Ti3N2 (R-3c) was studied in r²SCAN, where its surface energy γ of the lowest-energy face in its most stable termination at the nitrogen-rich limit equals 2.17 J/m^2 and its WF of the most easily formed facet in its most stable termination at the nitrogen-rich chemical potential limit equals 3.42 eV.
Al3SeS3 (I-43m) was studied in r²SCAN, where its theoretical band gap Eg equals 0.00 eV.
ScPtSi2 (Pnma) was studied in r²SCAN, where its ΔHf equals -0.90 eV atom⁻¹.
Within r²SCAN, LiEuCu2Ge2 (P-3m1) is found to have a ρ_calc of 6.88 g/cm³, an energy above the convex hull of competing phases of 18 meV atom⁻¹, an E_coh of 3.65 eV atom⁻¹ and a density of states at the Fermi energy of 0.51 per eV per atom.
A neutral vacancy on the lanthanum sublattice in La2Pt4In3 (Cmce) was studied in r²SCAN, where its M_tot(with vacancy) − M_tot(pristine) equals 0.00 μB.
Sc2FeIr5B2 (P4/mbm) was studied in r²SCAN, where its ρ_calc equals 14.11 g/cm³, its energy above the convex hull of competing phases equals -40 meV atom⁻¹, its E_coh equals 6.89 eV atom⁻¹ and its density of states at the Fermi energy equals 0.24 per eV per atom.
Within r²SCAN, Y2TaRu5B2 (P4/mbm) is found to have a shear modulus G of 109 GPa and an elastic modulus of 280 GPa.
Ba2ZnF6 (I4/mmm) was studied in HSE, where its theoretical minimum direct band gap equals 8.12 eV.
DyAsTe (Pnma) was studied in r²SCAN, where its shear modulus G equals 47 GPa and its elastic modulus equals 116 GPa.
Y2OBr2 (C2/m) was studied in r2SCAN+rVV10 (remark: the magnetic order is undecided), where its largest atom-resolved magnetic moment equals 0.12 μB, its magnetic polarization J equals 0.09 T and its Fermi-level spin polarization magnitude equals 12 %.
Within r2SCAN+rVV10, a (010)-oriented surface of TaPtTe5 (Cmcm) is found to have a surface energy of 0.18 J/m^2.
Within r²SCAN, TiNbC2 (R-3m) is found to have an atomic volume of 10.7 Å^3/atom.